Calculated properties

gaseous WCl3, partial pressure 10 Pa in 100 Pa of N<sub>2</sub> by unimolecular rate theory on CCSD(T)//PBE0-D3(BJ) (remark: the same calculation in ωB97M-V missed its lab check on main-group rates; a ground state's spin is unsure) → log10 of an upper bound on the summed rates of all one-step unimolecular decomposition channels in s⁻¹ at 100 °C -44.2, log10 of an upper bound on the summed rates of all one-step unimolecular decomposition channels in s⁻¹ at 200 °C -32.2, log10 of an upper bound on the summed rates of all one-step unimolecular decomposition channels in s⁻¹ at 300 °C -24.4, log10 of an upper bound on the summed rates of all one-step unimolecular decomposition channels in s⁻¹ at 400 °C -19.0
gaseous TiBr3, partial pressure 10 Pa in 100 Pa of N<sub>2</sub> by unimolecular rate theory on CCSD(T)//PBE0-D3(BJ) (remark: the same calculation in ωB97M-V missed its lab check on main-group rates) → log10 of an upper bound on the summed rates of all one-step unimolecular decomposition channels in s⁻¹ at 100 °C -37.1, log10 of an upper bound on the summed rates of all one-step unimolecular decomposition channels in s⁻¹ at 200 °C -26.6, log10 of an upper bound on the summed rates of all one-step unimolecular decomposition channels in s⁻¹ at 300 °C -19.8, log10 of an upper bound on the summed rates of all one-step unimolecular decomposition channels in s⁻¹ at 400 °C -15.2
gaseous SiI3N(CH3)2, partial pressure 10 Pa in 100 Pa of N<sub>2</sub> by unimolecular rate theory on ωB97M(2)//PBE0-D3(BJ) (remark: the same calculation in ωB97M-V missed its lab check on main-group rates) → log10 of an upper bound on the summed rates of all one-step unimolecular decomposition channels in s⁻¹ at 100 °C -23.2, log10 of an upper bound on the summed rates of all one-step unimolecular decomposition channels in s⁻¹ at 200 °C -14.6, log10 of an upper bound on the summed rates of all one-step unimolecular decomposition channels in s⁻¹ at 300 °C -9.1, log10 of an upper bound on the summed rates of all one-step unimolecular decomposition channels in s⁻¹ at 400 °C -5.1, lower-limit temperature for total one-step unimolecular decomposition at 0.01 s⁻¹ 510 °C
gaseous SiCl2, partial pressure 10 Pa in 100 Pa of N<sub>2</sub> by unimolecular rate theory on ωB97M(2)//PBE0-D3(BJ) (remark: the same calculation in ωB97M-V missed its lab check on main-group rates) → log10 of an upper bound on the summed rates of all one-step unimolecular decomposition channels in s⁻¹ at 100 °C -50.5, log10 of an upper bound on the summed rates of all one-step unimolecular decomposition channels in s⁻¹ at 200 °C -37.8, log10 of an upper bound on the summed rates of all one-step unimolecular decomposition channels in s⁻¹ at 300 °C -29.5, log10 of an upper bound on the summed rates of all one-step unimolecular decomposition channels in s⁻¹ at 400 °C -23.8
gaseous WO3, partial pressure 10 Pa in 100 Pa of N<sub>2</sub> by unimolecular rate theory on CCSD(T)//PBE0-D3(BJ) (remark: the same calculation in ωB97M-V missed its lab check on main-group rates; the fastest channel needs a change of spin, so may be far slower) → log10 of an upper bound on the summed rates of all one-step unimolecular decomposition channels in s⁻¹ at 100 °C -66.4, log10 of an upper bound on the summed rates of all one-step unimolecular decomposition channels in s⁻¹ at 200 °C -49.6, log10 of an upper bound on the summed rates of all one-step unimolecular decomposition channels in s⁻¹ at 300 °C -38.8, log10 of an upper bound on the summed rates of all one-step unimolecular decomposition channels in s⁻¹ at 400 °C -31.2
gaseous CHCCHCHCHO, partial pressure 10 Pa in 100 Pa of N<sub>2</sub> by unimolecular rate theory on CCSD(T)//PBE0-D3(BJ) (remark: the same calculation in ωB97M-V missed its lab check on main-group rates; faster routes may be missing) → log10 of an upper bound on the summed rates of all one-step unimolecular decomposition channels in s⁻¹ at 100 °C -32.8, log10 of an upper bound on the summed rates of all one-step unimolecular decomposition channels in s⁻¹ at 200 °C -22.2, log10 of an upper bound on the summed rates of all one-step unimolecular decomposition channels in s⁻¹ at 300 °C -15.3, log10 of an upper bound on the summed rates of all one-step unimolecular decomposition channels in s⁻¹ at 400 °C -10.5, lower-limit temperature for total one-step unimolecular decomposition at 0.01 s⁻¹ 690 °C
gaseous CH3CH(CH3)NCHCHNH, partial pressure 10 Pa in 100 Pa of N<sub>2</sub> by unimolecular rate theory on CCSD(T)//PBE0-D3(BJ) (remark: the same calculation in ωB97M-V missed its lab check on main-group rates; faster routes may be missing) → log10 of an upper bound on the summed rates of all one-step unimolecular decomposition channels in s⁻¹ at 100 °C -23.3, log10 of an upper bound on the summed rates of all one-step unimolecular decomposition channels in s⁻¹ at 200 °C -14.2, log10 of an upper bound on the summed rates of all one-step unimolecular decomposition channels in s⁻¹ at 300 °C -8.3, log10 of an upper bound on the summed rates of all one-step unimolecular decomposition channels in s⁻¹ at 400 °C -4.1, lower-limit temperature for total one-step unimolecular decomposition at 0.01 s⁻¹ 465 °C
gaseous CH3CCN(CH3)CH3, partial pressure 10 Pa in 100 Pa of N<sub>2</sub> by unimolecular rate theory on CCSD(T)//PBE0-D3(BJ) (remark: the same calculation in ωB97M-V missed its lab check on main-group rates; faster routes may be missing) → log10 of an upper bound on the summed rates of all one-step unimolecular decomposition channels in s⁻¹ at 100 °C -19.3, log10 of an upper bound on the summed rates of all one-step unimolecular decomposition channels in s⁻¹ at 200 °C -11.1, log10 of an upper bound on the summed rates of all one-step unimolecular decomposition channels in s⁻¹ at 300 °C -5.9, log10 of an upper bound on the summed rates of all one-step unimolecular decomposition channels in s⁻¹ at 400 °C -2.2, lower-limit temperature for total one-step unimolecular decomposition at 0.01 s⁻¹ 405 °C
gaseous Al(CH3)BrCl, partial pressure 10 Pa in 100 Pa of N<sub>2</sub> by unimolecular rate theory on CCSD(T)//PBE0-D3(BJ) (remark: the same calculation in ωB97M-V missed its lab check on main-group rates) → log10 of an upper bound on the summed rates of all one-step unimolecular decomposition channels in s⁻¹ at 100 °C -30.5, log10 of an upper bound on the summed rates of all one-step unimolecular decomposition channels in s⁻¹ at 200 °C -20.4, log10 of an upper bound on the summed rates of all one-step unimolecular decomposition channels in s⁻¹ at 300 °C -13.9, log10 of an upper bound on the summed rates of all one-step unimolecular decomposition channels in s⁻¹ at 400 °C -9.6, lower-limit temperature for total one-step unimolecular decomposition at 0.01 s⁻¹ 720 °C
gaseous CH3NNH, partial pressure 10 Pa in 100 Pa of N<sub>2</sub> by unimolecular rate theory on r2SCAN-D4//PBE0-D3(BJ) (remark: the same calculation in ωB97M-V missed its lab check on main-group rates) → log10 of an upper bound on the summed rates of all one-step unimolecular decomposition channels in s⁻¹ at 100 °C -12.0, log10 of an upper bound on the summed rates of all one-step unimolecular decomposition channels in s⁻¹ at 200 °C -6.8, log10 of an upper bound on the summed rates of all one-step unimolecular decomposition channels in s⁻¹ at 300 °C -3.5, log10 of an upper bound on the summed rates of all one-step unimolecular decomposition channels in s⁻¹ at 400 °C -1.2, lower-limit temperature for total one-step unimolecular decomposition at 0.01 s⁻¹ 360 °C
gaseous Ir(acac)(cod), 10 Pa in 100 Pa of N2, acac: acetylacetonate, cod: 1,5-cyclooctadiene by unimolecular rate theory on ωB97M(2)//PBE0-D3(BJ) (remark: the same calculation in ωB97M-V missed its lab check on main-group rates; faster routes may be missing) → log10 of an upper bound on the summed rates of all one-step unimolecular decomposition channels in s⁻¹ at 100 °C -23.9, log10 of an upper bound on the summed rates of all one-step unimolecular decomposition channels in s⁻¹ at 200 °C -14.2, log10 of an upper bound on the summed rates of all one-step unimolecular decomposition channels in s⁻¹ at 300 °C -7.9, log10 of an upper bound on the summed rates of all one-step unimolecular decomposition channels in s⁻¹ at 400 °C -3.5, lower-limit temperature for total one-step unimolecular decomposition at 0.01 s⁻¹ 440 °C
gaseous Ti(CH3)Cl3, partial pressure 10 Pa in 100 Pa of N<sub>2</sub> by unimolecular rate theory on ωB97M-V//PBE0-D3(BJ) (remark: this method missed its lab check on main-group rates) → log10 of an upper bound on the summed rates of all one-step unimolecular decomposition channels in s⁻¹ at 100 °C -11.1, log10 of an upper bound on the summed rates of all one-step unimolecular decomposition channels in s⁻¹ at 200 °C -5.4, log10 of an upper bound on the summed rates of all one-step unimolecular decomposition channels in s⁻¹ at 300 °C -1.9, log10 of an upper bound on the summed rates of all one-step unimolecular decomposition channels in s⁻¹ at 400 °C 0.3, lower-limit temperature for total one-step unimolecular decomposition at 0.01 s⁻¹ 295 °C